Simulation summary

compound, system, functional, remark, entropy of reaction at 298 K and 1 bar [J/(mol K)], vibrational zero-point term in ΔrH [kJ/mol]
gas-phase silylation Ir(acac)(cod) + SiH4 → Ir(SiH3)(cod) + Hacac, "Hacac: acetylacetone (enol), acac: acetylacetonate, cod: 1,5-cyclooctadiene", ωB97X-D3(BJ), -, 66.0, 4.6
vapor-phase ligand metathesis of MoCl5 with SiH(CH3)3 giving MoHCl4 and SiCl(CH3)3, -, ωB97X-D3(BJ), -, 12.5, 0.0
the gas-phase ligand exchange RhCl(CO)2 + SiH2I2 → RhI(CO)2 + SiH2ClI, -, ωB97X-D3(BJ), -, 4.0, 0.5
vapor-phase ligand metathesis of TaF5 with SiH2Cl2 giving TaHF4 and SiHCl2F, -, ωB97X-D3(BJ), -, 14.6, 0.2
vapor-phase ligand metathesis of MoF6 with TiCl4 giving MoClF5 and TiCl3F, -, ωB97X-D3(BJ), -, 26.3, -0.5
the gas-phase ligand exchange Ti(N(CH3)2)2Cl2 + AlH3 → TiH(N(CH3)2)Cl2 + AlH2(N(CH3)2), -, ωB97X-D3(BJ), -, 22.6, 5.1
the gas-phase protolysis SiHCl3 + H2O2 → SiCl3OOH + H2, -, ωB97X-D3(BJ), -, -35.1, -18.7
the gas-phase ligand exchange GeCl4 + SiH2Cl2 → GeHCl3 + SiHCl3, -, ωB97X-D3(BJ), -, 8.7, 0.7
homogeneous gas reaction SiH2I2 + SiCl2 → SiHCl2SiHI2 (bond insertion), -, ωB97X-D3(BJ), -, -167.5, 6.0
the gas-phase ligand exchange SiH2I2 + AlH3 → SiH3I + AlH2I, -, ωB97X-D3(BJ), -, 11.1, 5.3
vapor-phase ligand metathesis of GeCl4 with SiH(CH3)3 giving GeHCl3 and SiCl(CH3)3, -, ωB97X-D3(BJ), -, 12.4, 0.7
vapor-phase ligand metathesis of Ta(CH3)3Cl2 with Si2H6 giving TaH(CH3)3Cl and SiH3SiH2Cl, -, ωB97X-D3(BJ), -, 22.6, 1.1
homogeneous gas reaction MoOF4 + N2H4 → Mo(NH2NH)(OH)F4 (addition route), -, ωB97X-D3(BJ), -, -172.1, 7.4
gas-phase reaction MoOF4 + Si(NH2)4 → MoO(NH2)F3 + SiF(NH2)3, second reactant: a molecular model of an amino group; surface modeled: silicon nitride, ωB97X-D3(BJ), -, 37.6, -3.8
protolytic elimination of HCl from WCl6 + HCOOH to form W(HCOO)Cl5 in the gas phase, -, ωB97X-D3(BJ), -, 14.2, -13.3
vapor-phase conversion of W(CO)5 into WH(OH)(CO)5 via H2O oxidative addition, -, ωB97X-D3(BJ), -, -131.5, -1.4
the gas-phase reaction MoO2Br2 + SiH3OH → MoO2(OSiH3)Br + HBr, "second reactant: a molecular model of a lone silanol, in its smallest model; surface modeled: silica", ωB97X-D3(BJ), -, -6.6, -9.3
vapor-phase ligand metathesis of WOCl4 with SiH2Cl2 giving WH(O)Cl3 and SiHCl3, -, ωB97X-D3(BJ), -, 13.4, 0.7
gas-phase oxidative addition Cu(hfac) + H2 → CuH2(hfac), hfac: hexafluoroacetylacetonate, ωB97X-D3(BJ), "a species has a lower, rearranged form; a species is a high-lying triplet, not what would really form", -86.7, -2.7
vapor-phase ligand metathesis of SiH2I2 with Al(CH3)3 giving SiHI2CH3 and AlH(CH3)2, -, ωB97X-D3(BJ), -, 5.6, 0.3
the gas-phase addition MoO2F2 + BCl3 → MoO(BCl2O)ClF2, -, ωB97X-D3(BJ), -, -166.5, 6.0
gas-phase ligand exchange Cu(dmap)2 + Si2H6 → CuH(dmap) + CH3N(CH3)CH2CH(CH3)OSiH2SiH3, dmap: 1-dimethylamino-2-propoxide, ωB97X-D3(BJ), -, 33.8, 1.9
protolytic ligand substitution of NbCl5(g) with (CH3)3CNH2(g) that produces Nb((CH3)3CNH)Cl4(g) and releases HCl(g), -, ωB97X-D3(BJ), -, -15.6, -13.1
the gas-phase oxidative addition Pt(CH3)2(cod) + Si2H6 → Pt(SiH3)2(CH3)2(cod), "cod: 1,5-cyclooctadiene", ωB97X-D3(BJ), -, -190.9, 16.6
protolytic ligand substitution of MoF6(g) with HN(CH3)2(g) that produces Mo(N(CH3)2)F5(g) and releases HF(g), -, ωB97X-D3(BJ), -, 8.5, -10.4
gas-phase reaction Al(CH3)3 + B(OH)(OSiH3)2 → Al(OB(OSiH3)2)(CH3)2 + CH4, second reactant: a molecular model of boron's hydroxyl; surface modeled: silica, ωB97X-D3(BJ), "the new group bends back onto the metal, which a surface may not allow", -42.3, 2.2
vapor-phase ligand metathesis of Ga(C2H5)3 with AlCl3 giving Ga(C2H5)2Cl and Al(C2H5)Cl2, -, ωB97X-D3(BJ), -, 17.1, 1.9
gas-phase oxygen atom transfer (OAT) reaction of Co(CO)2(NO) with N2O forming CoO(CO)2(NO) and N2, -, ωB97X-D3(BJ), "spin-contaminated; a species has a lower, rearranged form", 19.7, -11.2
gas-phase reaction Mo(cyclo[CH2CHCHCHCHCHCH])(CO)2 + Si(OH)(NH2)3 → MoH(cyclo[CH2CHCHCHCHCHCH])(OSi(NH2)3)(CO)2, second reactant: a molecular model of a silanol on nitride; surface modeled: silicon nitride, ωB97X-D3(BJ), -, -195.4, -2.8
gas-phase reaction Ru(chd)(CO)2 + Si(OOH)(OSiH3)3 → RuH(OOSi(OSiH3)3)(chd)(CO)2, "second reactant: a molecular model of a hydroperoxide; surface modeled: silica; chd: 1,3-cyclohexadiene", ωB97X-D3(BJ), "a species has a lower, rearranged form", -222.5, 0.0
vapor-phase conversion of W(CO)5 into WHCl(CO)5 via HCl oxidative addition, -, ωB97X-D3(BJ), -, -132.9, 5.3
the gas-phase oxidative addition CuCl + N2H4 → Cu(NH2)2Cl, -, ωB97X-D3(BJ), spin-contaminated, -127.0, -10.8